the monoclinic CaV$_3$O$_8$(110) surface (C2/m, #12) (4.7 Å thin film) was studied in vdW-DF2, where its largest spin moment on one atom equals 0.872 μB.
Within PBEsol, La2CoCrO6 (R-3) is found to have a largest spin moment on one atom of 2.247 μB.
tetragonal K$_3$FeO$_2$ (P4$_1$2$_1$2, #92) was studied in r2SCAN, where its largest spin moment on one atom equals 2.574 μB.
monoclinic Mn$_2$Sn$_3$O$_8$ (C2/m, #12) was studied in r2SCAN, where its largest spin moment on one atom equals 4.292 μB.
Within PBEsol+SOC, spinel nickel orthogermanate is found to have a largest spin moment on one atom of 1.542 μB and a largest orbital moment on one atom, in size of 0.143 μB. In experiments on Ni2GeO4 (Fd-3m), the ordered moment is 2.2 μB (spinel, for Ni, neutron diffraction).
Within PBEsol+U, cubic Rb$_2$CdNiF$_6$ (Fm$\bar{3}$m, #225) (remark: not the ground state) is found to have a largest spin moment on one atom of 1.780 μB.
Within HSE06, rhombohedral BaVO$_3$ (R$\bar{3}$m, #166) is found to have a largest spin moment on one atom of 1.110 μB.
The (11-20) surface of BaVF6 (R-3m) (7.4 Å film) was studied in PBEsol, where its largest spin moment on one atom equals 0.794 μB.
Within PBEsol+U, a (010)-oriented slab of Ca$_2$MnO$_4$ (dicalcium manganate) (thickness: approx. 14 Å, indexing: ordered cell, substitution: Pb for outermost Ca) is found to have a largest spin moment on one atom of 3.185 μB.
RbCuMnTe2 (F222) was studied in HLE17, where its largest spin moment on one atom equals 4.430 μB.
Within HISS, monoclinic FrVTe$_2$ (C2/c, #15) is found to have a largest spin moment on one atom of 2.217 μB.
the monoclinic YNiF$_5$(110) surface (C2/c, #15) (10.1 Å thin film) was studied in r2SCAN (remark: not the ground state), where its largest spin moment on one atom equals 1.746 μB.